First-principles data

formula; symmetry; system; method; result
ordered SrPb2Te1.5Se1.5; C2/m; -; DFT (PBEsol); "orientationally averaged effective hole mass (harmonic average) 0.212 m0; ΔH_mix relative to SrPb2Te3 (P-3m1) and SrPb2Se3 (P-3m1) 20.90 meV/atom"
InGa2As3; C2221; Cd substitutional on Ga (site 1 of 2), 1 in 8; hybrid DFT (HSE06); "theoretical max. energy gap near E_F 0.659 eV; theoretical energy of the lowest unoccupied state relative to the highest occupied state 0.000 eV"
ordered Rb0.5Na0.5MgBi; P4mm; neutral missing Mg atom, 24-atom cell; mBEEF; "theoretical max. energy gap near E_F 0.229 eV; theoretical energy of the lowest unoccupied state relative to the highest occupied state 0.000 eV"
InAl2As3; Pmn21; (100) facet, 12.3 Å film; DFT (LDA); electron affinity 4.31 eV
TlO3Br; R3m; -; AFQMC; atomization energy per atom 2.617 eV per atom
PbAgBi; Cmc21; -; WC; theoretical energy band gap 0.00 eV
Cd3Hg2Zn2S7; R3m; -; DD-RSH-CAM; "theoretical max. energy gap near E_F 1.587 eV; theoretical energy of the lowest unoccupied state relative to the highest occupied state 1.587 eV"
MgCdSSe; P3m1; (11-20) surface, 4.2 Å film; HSE12; electron affinity 3.11 eV